Formula  Symmetry  Case  Method  Remark  Result
bixbyite In2O3  Ia-3  Mo on In's site next to interstitial O, charge 0, C1 symmetry  RPBE at r2SCAN's lattice  -  bond length r(O–Mo) in the defect centre 1.825 Å
gas-phase dissociative ionization e⁻ + SnMe3(NiPr2) → SnMe2(NiPr2) + CH3⁺ + 2 e⁻  -  -  ωB97M-V//ωB97X-D3(BJ)  not checked against measurements  thermodynamic energy threshold E_thr at 0 K 12.59 eV